Compound  Symmetry  Case  Theory  Remark  Calculated band gap [eV]  observed
Ta2V  I4/mmm  -  HSE06 hybrid DFT  -  0.0  -
Ca1 Ge1 Mg1  P63/mmc, hexagonal  lattice fixed to that of CaZnGe  HSE06 hybrid DFT  doubtful  0.3  -
B1 Ga2 P3  P3m1, trigonal  under uniaxial strain of +2.4% in the [0001] direction  B3LYP  -  2.1  -
Al1 Mo2 Nb1  Ama2, orthorhombic  -  r2SCAN meta-GGA  -  0.0  -
Ag2 Mg1 Se4 Si1  I-42m, tetragonal  under uniaxial strain of -1.5% in the [001] direction  N12-SX  -  1.9  -
Hf1 In1 S1  P4/nmm, tetragonal  -  r2SCAN-L  -  0.0  -
Ag2 Al1 Y1  Fm-3m, cubic  -  r2SCAN+SOC  -  0.0  -
Br6 In1 K2 Tl3  C2, monoclinic  (001) in-plane biaxial strain of +1%  DFT (PBEsol)  -  2.3  -
ordered Ta2W0.5Mo0.5  Amm2, orthorhombic  -  r2SCAN+SOC  -  0.0  -
GaAl2P2As  I-4m2  +3% uniaxial strain along [110]  HSE06 hybrid DFT  -  2.1  -
V3Al  P4/mmm  -2.4% biaxial strain in the (100) plane  PBEsol+DMFT  -  0.0  unstrained V3Al (phase not stated): band gap 0 eV (a metal, no gap)
MnGa  Cmcm  -  SCAN+rVV10  -  0.0  -